Simulation summary

Calculations on Ag on the Cu site (Ag(Cu)) (site 2 of 4) in Y3Cu8Ga (Cm, No. 8) (1 in 24) with r2SCAN meta-GGA yield a substitution energy of 0.20 eV.

With r2SCAN+SOC, we obtain for Ir substituting for Ti in L12 TiPt3 (Pm-3m) (1 in 8) a substitution energy of 4.30 eV.

With BLYP, we obtain for the (010) surface of Ti2VSi3 (Amm2) (7.5 Å film) a computed electronic band gap of 0.00 eV.

With r2SCAN+SOC, we obtain for Ta3Ti2VC6 (P-1) a mean density of states in a window of roughly ±0.4 eV centred on E_F of 0.345 states/eV per atom.